First-principles data

ordered HgSe0.5Te0.5 in P3m1 by Stillinger-Weber (force field) → volume 30.8 Å³/atom
half-Heusler TiNiSi by GW (G0W0@PBE) → theoretical band-gap energy 1.12 eV
ordered Hf0.5Zr0.5O2 in P21/m by PBEsol → ΔH_f -3.53 eV per atom
LiBiHfTiO6 in R3 by SevenNet-l3i5 (machine-learned potential) → isotropic shear modulus μ (Hill approximation) 45.09 GPa, VRH-averaged elastic modulus E 118.1 GPa, elastic stiffness c11 196.3 GPa, elastic stiffness c12 91.24 GPa, elastic stiffness c13 54.81 GPa, elastic stiffness c33 151.8 GPa
ordered Sn0.4Ge0.6Se0.2Te0.8 in Cm by PBE (remark: doubtful: the gap is so narrow that the bands may be crossed or inverted) → theoretical minimum direct band gap 0.245 eV
LiAgCl2 in P4/mmm, (110) surface, 8.0 Å film by HSE06@PBE → electron affinity χ 3.13 eV
W2AlN in P63/mmc, boron on the nitrogen site, 1 of 8 replaced by r²SCAN → density of states within about 0.4 eV of the Fermi energy 0.551 states/eV per atom
(100)-oriented NaAuO2 surface in C2/m, 8.9 Å thick by PBE0@PBE → ionization energy 7.19 eV